First-principles data

Q: What does r²SCAN+rVV10 give for LaY3O6 in R3?
A: The theoretical widest gap near the Fermi level is 4.705 eV and the theoretical gap between filled and empty levels is 4.705 eV.

Task: estimate the PBEsol result for a Zr3Nb2N5(100) slab in C2/m (thickness t = 13.8 Å).
Answer: work function 4.5 eV